Q: What does PBEsol give for CoNi3Ag2Sn2 (#6)?
A: The electronic density of states near the Fermi level (within about 0.2 eV) is 0.829 states/eV per atom, the spin polarisation in the vicinity of the Fermi level is -37.81 % and the maximum local spin moment is 1.271 μB.

Q: What does RPBE give for a sheet of CdMgCl4?
A: The ionization energy is 8.1 eV.

Task: estimate the PBE result for ScTaN2F2 (#115).
Answer: theoretical minimum direct band gap 2.658 eV

Q: What does PBEsol give for Na6GaAlF12 (#166)?
A: The mass density is 2.978 g/cm^3, the mean nearest-neighbour distance is 2.024 Å, the unit-cell edge length a is 5.720 Å, the lattice constant c is 27.32 Å and the average distance from the Na site to its first coordination shell is 2.779 Å.

Q: What does r2SCAN+D3(BJ) give for Hf2SSe2Te (P3m1) (+3.38% shear strain between [11-20] and [0001])?
A: The mean nearest-neighbour distance is 2.658 Å, the minimum first-shell distance around Hf is 2.558 Å and the maximum distance from Hf to its first-shell neighbors is 2.871 Å.

Q: What does PBEsol give for TaV2WSi4 (#47) (pressure: 4 GPa)?
A: The unit-cell edge length a is 3.282 Å, the unit-cell parameter b is 4.348 Å, the lattice constant c is 7.564 Å, the mass density is 8.908 g/cm^3, the mean nearest-neighbour distance is 2.495 Å and the avg. NN distance at the W site (12 neighbors) is 2.692 Å.

Task: estimate the PBEsol result for InAl3O6 (#8).
Answer: E_form -2.7 eV/atom

Task: estimate the PBEsol result for Ga2AsP (#8) (uniaxially strained by +2% along [001]).
Answer: unit-cell edge length a 6.748 Å, unit-cell parameter b 11.69 Å, lattice constant c 6.570 Å, mass density 4.718 g/cm^3, mean nearest-neighbour distance 2.381 Å and minimum first-shell distance around P 2.349 Å